Simulation summary

| Formula | System | Method | Remark | Result |
|---|---|---|---|---|
| O dangling bond (backed by one Si) near the interface of SiO2 on Si(111) | 4.2 Å into the amorphous SiO2 from interface 1 | hybrid DFT (HSE06) | one site in one model; one charge is only metastable; the defect moves or rebonds away from this site; this method missed its lab check | transition level above valence band of Si (+1/-1) 1.29 eV; transition level below conduction band of Si (+1/-1) -0.16 eV; transition level above valence band of amorphous SiO2 (+1/-1) 4.84 eV; transition level below conduction band of amorphous SiO2 (+1/-1) 2.64 eV |
| O vacancy near the interface of HfO2/SiO2 on the Si(110) substrate | 2.5 Å into the amorphous SiO2 from interface 1, the upper (110) face of Si against SiO2, at a site bonded to 2 Si | hybrid DFT (HSE06) | one site in one model; one charge is only metastable; not converged with the cell's size; this method missed its lab check | transition level above valence band of Si (+2/+1) 1.33 eV; transition level below conduction band of Si (+2/+1) -0.20 eV; transition level above valence band of amorphous SiO2 (+2/+1) 4.95 eV; transition level below conduction band of amorphous SiO2 (+2/+1) 2.52 eV; transition level above valence band of amorphous HfO2 (+2/+1) 4.18 eV; transition level below conduction band of amorphous HfO2 (+2/+1) 1.38 eV |